Computed values

the gas-phase reaction ScCp2Cl → ScCpCl + Cp by a collision-limit estimate on CCSD(T)//PBE0-D3(BJ) with Lindemann falloff (remark: not checked against measurements; the program warned about an electronic state) => log10 of an upper bound on the rate constant in s⁻¹ (300 °C, in 100 Pa of N2) -18.1